Calculated properties

Within WC, Hf2NS (P63/mmc) is found to have a calculated energy band gap of 0.00 eV.
trigonal Lu<sub>2</sub>O<sub>2</sub>Te (P-3m1, trigonal) (-0.5% biaxial strain in the (10-10) plane) was studied in hybrid DFT (HSE06), where its calculated energy band gap equals 1.04 eV.
Within DFT (r2SCAN), trigonal Ta<sub>2</sub>Si (P-3m1, trigonal) (-3% biaxial strain in the (10-10) plane, other dimensions held) is found to have a calculated energy band gap of 0.00 eV. Experiment gives unstrained Ta2Si (I4/mcm) a band gap of 0 eV (metallic, no gap).
Within DFT-PBEsol, hexagonal MgHfB<sub>4</sub> (P6/mmm, hexagonal) (1 + 1 superlattice) is found to have a calculated energy band gap of 0.00 eV.
10H-ZnS (P6<sub>3</sub>mc, hexagonal) was studied in hybrid DFT (HSE06), where its calculated energy band gap equals 3.41 eV. In experiments on ZnS (zinc blende, F-43m), the band gap is 3.7 eV.
Within hybrid DFT (HSE06), otavite (CdCO<sub>3</sub>) (at 4.5 GPa) is found to have a calculated energy band gap of 4.68 eV.
Within vdW-DF-C09, rhombohedral Al<sub>2</sub>GaB<sub>2</sub>Sb<sub>5</sub> (R3m, rhombohedral) (-1.5% uniaxial strain along [0001], other dimensions held) is found to have a calculated energy band gap of 0.00 eV.
orthorhombic Al<sub>3</sub>PtRu<sub>2</sub> (Cmmm, orthorhombic) was studied in hybrid DFT (HSE06), where its calculated energy band gap equals 0.00 eV.